r²SCAN gives La4ZnSn8 [Pmm2, no. 25] an electrons per atom (filled shells, La 5d) of 2.2, a band centre from the Fermi level (filled shells, La 5d) of -1.96 eV, an electrons per atom (filled shells, La 4f) of 0.1, a band centre from the Fermi level (filled shells, La 4f) of -1.35 eV, an electrons per atom (filled shells, Zn 3d) of 9.9 and a band centre from the Fermi level (filled shells, Zn 3d) of -7.94 eV.
r²SCAN predicts that La3Au3Zn [C2/m, no. 12] has an electrons per atom (filled shells, Zn 3d) of 9.9 and a band centre from the Fermi level (filled shells, Zn 3d) of -7.55 eV.
r²SCAN gives Mg2Co6C [Fm-3m] an electrons per atom (filled shells, Co 3d) of 7.9, a band centre from the Fermi level (filled shells, Co 3d) of -2.27 eV, an electrons per atom (filled shells, C 2p) of 3.6 and a band centre from the Fermi level (filled shells, C 2p) of -5.72 eV.
r²SCAN gives Cu2HgMnSe4 [I-42m] an electrons per atom (filled shells, Se 4p) of 4.8 and a band centre from the Fermi level (filled shells, Se 4p) of -2.95 eV.
r²SCAN predicts that LaRh3B2 [P6/mmm, no. 191] has an electrons per atom (filled shells, La 5d) of 2.1, a band centre from the Fermi level (filled shells, La 5d) of -3.23 eV, an electrons per atom (filled shells, La 4f) of 0.3, a band centre from the Fermi level (filled shells, La 4f) of -2.30 eV, an electrons per atom (filled shells, Rh 4d) of 8.1 and a band centre from the Fermi level (filled shells, Rh 4d) of -3.21 eV.
r²SCAN gives Na2Cd2TeO6 [C2/m, no. 12] an electrons per atom (filled shells, Cd 4d) of 9.9, a band centre from the valence band top (filled shells, Cd 4d) of -6.56 eV, an electrons per atom (filled shells, Te 5s) of 0.7, a band centre from the valence band top (filled shells, Te 5s) of -9.25 eV, an electrons per atom (filled shells, Te 5p) of 1.3 and a band centre from the valence band top (filled shells, Te 5p) of -4.90 eV.
r²SCAN gives GdNiGe2 [Cmcm, no. 63] an electrons per atom (filled shells, Gd 5d) of 2.2, a band centre from the Fermi level (filled shells, Gd 5d) of -2.89 eV, an electrons per atom (filled shells, Gd 4f) of 7.1, a band centre from the Fermi level (filled shells, Gd 4f) of -5.49 eV, an electrons per atom (filled shells, Ni 3d) of 8.9 and a band centre from the Fermi level (filled shells, Ni 3d) of -2.39 eV.
r²SCAN predicts that YPd5P [P4/mmm, no. 123] has an electrons per atom (filled shells, Y 4d) of 2.0, a band centre from the Fermi level (filled shells, Y 4d) of -3.26 eV, an electrons per atom (filled shells, Pd 4d) of 9.2, a band centre from the Fermi level (filled shells, Pd 4d) of -3.43 eV, an electrons per atom (filled shells, P 3p) of 3.5 and a band centre from the Fermi level (filled shells, P 3p) of -5.35 eV.
r²SCAN predicts that SrPtZn2 [Cmcm, no. 63] has an electrons per atom (filled shells, Pt 5d) of 9.5, a band centre from the Fermi level (filled shells, Pt 5d) of -3.35 eV, an electrons per atom (filled shells, Zn 3d) of 10 and a band centre from the Fermi level (filled shells, Zn 3d) of -7.36 eV.
r²SCAN+U gives NaCrPuO6 [C2/c] an electrons per atom (filled shells, O 2p) of 4.5 and a band centre from the valence band top (filled shells, O 2p) of -3.23 eV.
r²SCAN predicts that Ti2Nb3Al4 [C2/m, no. 12] has an electrons per atom (filled shells, Ti 3d) of 2.9, a band centre from the Fermi level (filled shells, Ti 3d) of -1.61 eV, an electrons per atom (filled shells, Nb 4d) of 4.4, a band centre from the Fermi level (filled shells, Nb 4d) of -1.89 eV, an electrons per atom (filled shells, Al 3p) of 2.3 and a band centre from the Fermi level (filled shells, Al 3p) of -3.03 eV.
r²SCAN+rVV10 predicts that C12H13NO5 [P-1] has an electrons per atom (filled shells, C 2p) of 2.7, a band centre from the valence band top (filled shells, C 2p) of -5.01 eV, an electrons per atom (filled shells, H 1s) of 0.6, a band centre from the valence band top (filled shells, H 1s) of -5.83 eV, an electrons per atom (filled shells, O 2p) of 4.6 and a band centre from the valence band top (filled shells, O 2p) of -3.76 eV.
r²SCAN gives SrYNpO6 [P-31c, no. 163] an electrons per atom (filled shells, O 2p) of 4.7 and a band centre from the valence band top (filled shells, O 2p) of -1.79 eV.
r²SCAN predicts that VRh3Ga2 [P4/mmm, no. 123] has an electrons per atom (filled shells, Ga 4p) of 2.1 and a band centre from the Fermi level (filled shells, Ga 4p) of -4.64 eV.
r²SCAN+U gives perovskite-type CuTa2O6 [Pmmm, no. 47] an electrons per atom (filled shells, Cu 3d) of 9.2, a band centre from the valence band top (filled shells, Cu 3d) of -3.42 eV, an electrons per atom (filled shells, Ta 5d) of 2.3, a band centre from the valence band top (filled shells, Ta 5d) of -4.05 eV, an electrons per atom (filled shells, O 2p) of 4.9 and a band centre from the valence band top (filled shells, O 2p) of -2.76 eV.
r²SCAN gives Ti4AgGaC2 [P63/mmc, no. 194] an electrons per atom (filled shells, Ga 4p) of 2.3, a band centre from the Fermi level (filled shells, Ga 4p) of -2.48 eV, an electrons per atom (filled shells, C 2p) of 3.4 and a band centre from the Fermi level (filled shells, C 2p) of -3.48 eV.
r²SCAN predicts that LaAg2Zn10 [Fmmm, no. 69] has an electrons per atom (filled shells, Zn 3d) of 10 and a band centre from the Fermi level (filled shells, Zn 3d) of -7.49 eV.
r²SCAN+U+rVV10 gives KMgFe2Cl8 [C2/m, no. 12] an electrons per atom (filled shells, K 3p) of 6.0, a band centre from the Fermi level (filled shells, K 3p) of -12.81 eV, an electrons per atom (filled shells, Fe 3d) of 5.9, a band centre from the Fermi level (filled shells, Fe 3d) of -5.56 eV, an electrons per atom (filled shells, Cl 3p) of 5.6 and a band centre from the Fermi level (filled shells, Cl 3p) of -2.99 eV.
r²SCAN gives La2Mg4CuAg [Amm2, no. 38] an electrons per atom (filled shells, La 5d) of 2.8, a band centre from the Fermi level (filled shells, La 5d) of -1.60 eV, an electrons per atom (filled shells, La 4f) of 0.1, a band centre from the Fermi level (filled shells, La 4f) of -1.19 eV, an electrons per atom (filled shells, Cu 3d) of 9.8 and a band centre from the Fermi level (filled shells, Cu 3d) of -3.20 eV.
r²SCAN gives Ni5Pt6As [Immm, no. 71] an electrons per atom (filled shells, As 4p) of 3.4 and a band centre from the Fermi level (filled shells, As 4p) of -5.75 eV.
r²SCAN+rVV10 predicts that BaAg2GeTeSe3 [P1, no. 1] has an electrons per atom (filled shells, Ag 4d) of 9.8, a band centre from the valence band top (filled shells, Ag 4d) of -4.50 eV, an electrons per atom (filled shells, Ba 5p) of 6.0, a band centre from the valence band top (filled shells, Ba 5p) of -13.93 eV, an electrons per atom (filled shells, Ge 4s) of 1.3 and a band centre from the valence band top (filled shells, Ge 4s) of -10.61 eV.
r²SCAN predicts that Sr2PdAuAs2 [P-6m2, no. 187] has an electrons per atom (filled shells, As 4p) of 4.3 and a band centre from the Fermi level (filled shells, As 4p) of -2.52 eV.
r²SCAN predicts that NaCaGdF6 [P3, no. 143] has an electrons per atom (filled shells, Gd 5d) of 1.0, a band centre from the valence band top (filled shells, Gd 5d) of -2.22 eV, an electrons per atom (filled shells, Gd 4f) of 7.0, a band centre from the valence band top (filled shells, Gd 4f) of -0.49 eV, an electrons per atom (filled shells, F 2p) of 5.7 and a band centre from the valence band top (filled shells, F 2p) of -1.30 eV.
r²SCAN gives MgGa5Al [P4/mmm, no. 123] an electrons per atom (filled shells, Ga 4s) of 1.2, a band centre from the Fermi level (filled shells, Ga 4s) of -5.81 eV, an electrons per atom (filled shells, Ga 4p) of 2.1, a band centre from the Fermi level (filled shells, Ga 4p) of -3.82 eV, an electrons per atom (filled shells, Al 3p) of 1.9 and a band centre from the Fermi level (filled shells, Al 3p) of -4.54 eV.